Computed values

## Sr₃BiN (P6₃/mmc, hexagonal)
r2SCAN+rVV10 results
shear modulus: 34 GPa
Young's modulus: 80 GPa

## Y₄Bi₃Te₃ (P4mm, tetragonal)
r2SCAN+rVV10 results
shear modulus: 32 GPa
Young's modulus: 79 GPa

## Na2SnGeI3Br3 (R3)
r2SCAN+rVV10 results
shear modulus: 8 GPa
Young's modulus: 20 GPa

## KAlTaN₃ (Cc, monoclinic)
r2SCAN+rVV10 results
shear modulus: 59 GPa
Young's modulus: 155 GPa

## TaNiGa (Pnma, orthorhombic)
r2SCAN meta-GGA results
shear modulus: 95 GPa
Young's modulus: 247 GPa

## Ni₂InAs (Pmmn, orthorhombic)
r2SCAN meta-GGA results
shear modulus: 44 GPa
Young's modulus: 118 GPa

## Lu₂Sc₂C₃ (I2₁3, cubic)
r2SCAN meta-GGA results
shear modulus: 49 GPa
Young's modulus: 126 GPa

## SrNdGaGeO6 (P-1)
r2SCAN meta-GGA results
shear modulus: 90 GPa

## (PH₄)Cl·3HF (R3, rhombohedral)
r2SCAN+rVV10 results
shear modulus: 3 GPa
Young's modulus: 8 GPa

## CsPbCu₄Br₇ (F4̄3m, cubic)
r2SCAN+rVV10 results
shear modulus: 8 GPa
Young's modulus: 22 GPa

## Nb₆SnAs (F4₁32, cubic)
DFT-LDA results
shear modulus: 83 GPa
Young's modulus: 219 GPa

## Ir₃Ga₄Al (P4̄n2, tetragonal)
r2SCAN meta-GGA results
shear modulus: 79 GPa
Young's modulus: 208 GPa

## TiW (C2/m, monoclinic)
r2SCAN meta-GGA results
shear modulus: 64 GPa
Young's modulus: 171 GPa

## Cs₂Ge₂O₃ (I2₁3, cubic)
r2SCAN+rVV10 results
shear modulus: 19 GPa
Young's modulus: 49 GPa

## Fe₃Co₃Ga₂ (Pmmm, orthorhombic)
r2SCAN meta-GGA results
shear modulus: 84 GPa
Young's modulus: 218 GPa

## BiMg₃₀O₃₂ (P4/mmm, tetragonal)
r2SCAN meta-GGA results
shear modulus: 119 GPa
Young's modulus: 285 GPa